According to LDA, a (11-20)-oriented slab of TaN (thickness of about 7 Å, with substitution of the outermost Ta by V) (remark: doubtful) has a vacuum work function of 4.39 eV.
At the revPBE level, the (010) surface of GeSi4C in Imm2 (3.7 Å film) (remark: doubtful: it includes the strain energy of another functional's geometry) shows a surface energy per unit area of 0.89 J m⁻².
At the GGA-PBE level, Ge<sub>3</sub>As<sub>4</sub> in P-43m, No. 215 shows an atomic volume of 24.1 Å³/atom.
At the PET-OMAD-S (machine-learned potential) level, Nb<sub>2</sub>S<sub>5</sub>(010) in Pmmn, No. 59 (7.5 Å thin film) shows a surface energy per unit area of 0.60 J m⁻².
At the r²SCAN level, a neutral Pb-on-Se antisite defect (Pb<sub>Se</sub>) (site 2 of 3) in Pb<sub>2</sub>SeTe in P1, No. 1 (24-atom host supercell, chemical potentials taken from the elemental phases) shows an energy of formation of 2.86 eV.
At the WC level, rock-salt LuS in Fm-3m shows a density of states N(E) averaged over approximately E<sub>F</sub> ± 0.4 eV of 0.398 states/eV per atom.
At the SevenNet-0 (machine-learned potential) level, a neutral Sn-on-Si antisite (site 6 of 9) in SnSi9 in Cm (30-atom cell, Si-rich) shows an energy of formation of -0.24 eV.
According to LDA, Pt<sub>2</sub>CdSn(11-20) in P-6m2, No. 187 (6.2 Å thin film) has a surface energy per unit area of 1.39 J m⁻².
At the GGA-PBEsol level, the (10-10) surface of breithauptite (NiSb) in P63/mmc (13.7 Å film) shows a density of states N(E) averaged over approximately E<sub>F</sub> ± 0.2 eV of 0.643 states/eV per atom.
According to GGA-PBEsol, the (10-10) face of CsInI2 in P-3m1, trigonal (d_slab = 17.9 Å) has an electron affinity χ of 2.83 eV.
At the MACE-MPA-0 (machine-learned potential) level, In substituting for Tl in NaTlO2 in R-3m (1 in 7) shows an energy of substitution of -2.26 eV.
According to GGA-PBE, K<sub>3</sub>B<sub>2</sub>Ta<sub>3</sub>O<sub>12</sub> in P-62m, No. 189 (remark: doubtful: it includes the strain energy of another functional's geometry) has a formation energy of -2.62 eV atom⁻¹.
At the GGA-PBEsol level, YAlO<sub>3</sub>(11-20) in R-3c, No. 167 (10.6 Å thin film) (remark: doubtful: it includes the strain energy of another functional's geometry) shows a surface energy per unit area of 1.62 J m⁻².
According to HSE06@PBE, cristobalite-type GeO<sub>2</sub>(001) in P4<sub>1</sub>2<sub>1</sub>2, No. 92 (7.3 Å thin film) has a calculated minimum direct band gap of 3.898 eV. In the lab, bulk GeO2 (rutile, P42/mnm) shows a band gap of 4.68 eV.
At the PET-OMat-S (machine-learned potential) level, Ag on the Cd site (Ag<sub>Cd</sub>) in CdGa<sub>2</sub>GeN<sub>4</sub> in I-4, No. 82 (+1.5% biaxial strain in the (001) plane, 1/4 doping) shows an energy of substitution of 1.87 eV.
According to r²SCAN, the (010) surface of Hf2CN in Pmmn (6.9 Å film) has a vacuum work function of 2.76 eV.